First-principles data

We ran PBEsol on CuNiO2 in C2/m (remark: doubtful: it relaxed to a cell whose proportions differ from the given one's by over 8%) and found that its atomic volume is 10.1 Å^3/atom. We ran BEEF-vdW on a (010)-oriented SrLiAs surface in Pnma, no. 62 (film thickness 6.7 Å) (remark: doubtful: it includes the strain energy of another functional's geometry) and found that its surface energy γ is 0.70 J/m2. We ran HSE06@PBE on a (112̄0)-oriented surface of calcium nitride bromide (Ca₂NBr) in R3̄m, no. 166 (film thickness 7.3 Å) and found that its theoretical bandgap is 2.09 eV. We ran r2SCAN+SOC on a (112̄0)-oriented Mo₃TaC₂N₂ surface in P6̄m2, no. 187 (film thickness 4.3 Å) and found that its surface energy γ is 3.13 J/m2. When a (010)-oriented InAgMg₂Se₄ surface in Cm, no. 8 (film thickness 8.5 Å) is calculated with PET-OMAD-S (machine-learned potential), the surface energy γ is 0.36 J/m2. We ran r²SCAN on a (001)-oriented NiMgO₃ surface in Pnma, no. 62 (film thickness 7.3 Å) and found that its electron affinity (EA) is 6.20 eV. We ran optB88-vdW on a neutral aluminum-site vacancy (VAl) in Al₂ZnPdSc₄ in R3̄m, no. 166 (32-atom cell, μ_i = μ_i(pure element)) (remark: doubtful: it includes the strain energy of another functional's geometry) and found that its E_form is 1.52 eV. When a neutral antimony-on-arsenic antisite defect (SbAs) (site 1 of 2) in In₃PAsSb in Pmm2, no. 25 (24 atoms/cell) is calculated with HSE06, the theoretical widest band gap in the vicinity of the Fermi level is 0.426 eV and the theoretical highest occupied to lowest unoccupied eigenvalue gap is 0.426 eV.